Computed values

r2SCAN+rVV10 predicts that a top Co atom (originally bonded to 5 Cl) carrying 1 NH3 on CoCl2(10-14) (1.49 nm² cell) has a net Bader charge on the Co atom of 1.24 e, a Q$_{Bader}$(ligands, total) of 0.12 e, an outward displacement Δz of the cobalt atom of 0.25 Å, a minimum bond length of the Co atom to the surface of 2.39 Å and a residual coordination number of the Co atom to the surface of 5.
r2SCAN+rVV10 gives the added Co atom (originally bonded to 3 Co) carrying 1 Me2amd (Me2amd = N,N'-dimethylacetamidinate) on Co(0001) slab with an adatom (surface unit cell of 1.31 nm²) (remark: a state may be metastable) a net Bader charge on the Co atom of 0.30 e, a Q$_{Bader}$(ligands, total) of -0.50 e, an outward displacement Δz of the cobalt atom of -0.03 Å, a minimum bond length of the Co atom to the surface of 2.20 Å and a residual coordination number of the Co atom to the surface of 4.